compound & space group & case & functional & remark & summed spin population Σρ(Hf) [electrons] & summed spin population Σρ(O) [electrons] & summed spin population Σρ(Zr) [electrons] \\
\hline
orthorhombic HfO$_{2}$ & Pca2$_{1}$ & O$_{i}$–Zr$_{Hf}$ pair, spin-1/2 center with charge +1 and roughly C1 symmetry & DD-PBE0 on HSE06 geometries & this charge is never the stable one; the electron may be partly the host's own & 0.00 & 1.01 & -0.01 \\